At the PBEsol level, the L12 Fe3Ga(111) surface (film 8.3 angstroms in thickness) shows a mean density of states in a window of roughly ±0.2 eV centred on E_F of 0.987 states/eV per atom, an electron spin polarization in an energy window around E_F of -24.63 % and a largest local spin magnetic moment μ_spin of 2.384 μB.
At the AM05 level, FeNi2 (I4/mmm) shows a mean density of states in a window of roughly ±0.2 eV centred on E_F of 0.876 states/eV per atom, an average electron speed at the Fermi level of 3.468 10⁵ m/s, an electron spin polarization in an energy window around E_F of -58.92 % and a largest local spin magnetic moment μ_spin of 2.576 μB.